Computed values

At the r2SCAN+rVV10 level, the reaction MoF6 → MoF5* + F* (dissociative adsorption) on adsorbate-free Ir(111) (1.02 nm² simulation cell) (remark: other bonds change too) shows a R(Mo-F) in the transition-state geometry, bond broken of 2.68 Å and a lower bound on ν‡ (imaginary mode, absolute value) of 102 cm^-1.

According to r2SCAN+rVV10, the reaction MoOF4 → MoOF3* + F* on bare copper(111) (0.88 nm² periodic slab model) (remark: the saddle may be that of another motion) has a Mo–F separation at the saddle point for the bond that breaks of 3.76 Å, a lower limit on the imaginary-mode wavenumber at the TS of 33 cm^-1 and a ZPE correction to the transition-state energy, relative to the separated reactants of -0.04 eV.

At the r2SCAN+rVV10 level, the etch step *MoOF2 + *F → MoOF3(g) (the Mo is an adatom, and takes F from the terrace) on F-covered Mo(110) (8.0 F atoms per nm² on the terrace) (in-plane supercell area: 1.12 nm2) (remark: a structure isn't fully relaxed) shows a r(Mo-F) at the TS, bond formed of 2.43 Å, a Mo-F distance at the transition state, a bond that the reaction breaks, shorter of two of 2.12 Å, a Mo-F interatomic distance at the saddle point, longer of two bonds the reaction breaks of 2.55 Å and a lower bound on the imaginary-mode wavenumber of the transition state of 177 cm^-1.

According to r2SCAN+rVV10, the reaction MoF6 → MoF5* + F* on bare TiN(100) slab (1.16 nm² periodic slab model) (remark: a structure isn't fully relaxed) has a Mo–F separation at the saddle point for the bond that breaks of 2.56 Å, a lower limit on the imaginary-mode wavenumber at the TS of 210 cm^-1 and a ZPE correction to the transition-state energy, relative to the separated reactants of 0.00 eV.